Computed values

Q: What does r2SCAN meta-GGA give for VSiC2 (P63mc)?
A: The formation energy is -0.02 eV/atom.